First-principles data

Task: estimate the HSE06+D3(BJ) result for triclinic SnAu₂H₈ (space group P1̄).
Answer: density of states within about 0.4 eV of the Fermi level 0.016 states/eV per atom

Q: What does DFT (PBEsol) give for orthorhombic In₄CSeS (space group Imma)?
A: The density of states within about 0.4 eV of the Fermi level is 0.296 states/eV per atom.

Q: What does DFT (PBEsol) give for Mo2CoPtAl8 (space group R3) (-4.5% biaxial strain in the (10-10) plane, other dimensions held)?
A: The density of states within about 0.4 eV of the Fermi level is 0.350 states/eV per atom, the energy relative to the unstrained cell is 75.90 meV/atom and the mean in-plane stress, positive in tension is -20.40 GPa.

Q: What does DFT (PBEsol) give for orthorhombic BaPdRhGe₂ (space group F222) (at p = 1 GPa)?
A: The density of states within about 0.4 eV of the Fermi level is 0.600 states/eV per atom.